DFT results

Crystal; Case; Theory; Remark; HR factor, q = -2, starting at the q = -3 geometry; Effective phonon energy ħΩ in charge state -2, along the -2/-3 configuration coordinate [meV]; HR factor, q = -3, starting at the q = -2 geometry; Effective phonon energy ħΩ in charge state -3, along the -2/-3 configuration coordinate [meV]
monoclinic HfO₂; gold at the hafnium position, net spin 1 μB at charge -2 and 0 μB at charge -3; DFT-r2SCAN; "it has rearranged away from the named sites; one vibration describes it poorly; such values missed their lab check"; 89; 19; 75; 18